Calculated properties

compound  symmetry  case  method  result
Zr3SSe3Te2  P3m1, No. 156  Sb_Te defect (site 1 of 2), 1 out of 8  HSE12s  electronic DOS in a window of about ±0.4 eV centered on the Fermi energy 0.151 states/eV per atom
NiTeO  P4/nmm, No. 129  N_O defect, doped with 25% nitrogen  rev-vdW-DF2  electronic DOS in a window of about ±0.4 eV centered on the Fermi energy 0.703 states/eV per atom
Ca2Pt3InAl4  P-4m2, No. 115  Ca_i (q = 0) defect, 30-site supercell  r2SCAN+SOC  electronic DOS in a window of about ±0.4 eV centered on the Fermi energy 0.427 states/eV per atom
Hf2TaRu  P4/mmm, No. 123  -  HSE06  electronic DOS in a window of about ±0.4 eV centered on the Fermi energy 0.687 states/eV per atom
Rh5Co7  P3m1, No. 156  Ir_Co defect (site 1 of 7), doped with 14.3% iridium  r²SCAN  electronic DOS in a window of about ±0.4 eV centered on the Fermi energy 0.988 states/eV per atom; DOS spin polarization near EF -25.13 %; total magnetic moment per cell 14.21 μB; largest local magnetic moment (spin contribution) 2.170 μB
Mn2Fe3Ni7  F222, No. 22  Pt_Ni defect (site 3 of 5), doped with 14.3% platinum  r²SCAN  electronic DOS in a window of about ±0.4 eV centered on the Fermi energy 0.615 states/eV per atom; DOS spin polarization near EF -50.61 %; total magnetic moment per cell 20.87 μB; largest local magnetic moment (spin contribution) 3.671 μB
TiTaNi2Si4  Pmm2, No. 25  -  PBEsol  electronic DOS in a window of about ±0.4 eV centered on the Fermi energy 0.614 states/eV per atom; GH 76.28 GPa; E_Hill 198.9 GPa; highest phonon frequency at q = 0 for the cell used in the calculation 397.4 cm⁻¹; polycrystalline Poisson's ratio ν (Hill average) 0.304; polycrystalline longitudinal sound velocity 6.117 km/s
NbVCu2Ge4  P4mm, No. 99  Ta_V defect, 1 out of 4  LDA  electronic DOS in a window of about ±0.4 eV centered on the Fermi energy 0.328 states/eV per atom
Ru2RhCo3Al6  Pm, No. 6  -  r²SCAN  electronic DOS in a window of about ±0.4 eV centered on the Fermi energy 0.327 states/eV per atom
MoAl5  P6_322, No. 182  Sb_Al defect (site 1 of 3), 1 out of 30  PBEsol  electronic DOS in a window of about ±0.4 eV centered on the Fermi energy 0.234 states/eV per atom
Ti2PdSi2  C2/m, No. 12  -  WC  electronic DOS in a window of about ±0.4 eV centered on the Fermi energy 0.622 states/eV per atom
SnGe3  Cm, No. 8  -  OFR2  electronic DOS in a window of about ±0.4 eV centered on the Fermi energy 0.070 states/eV per atom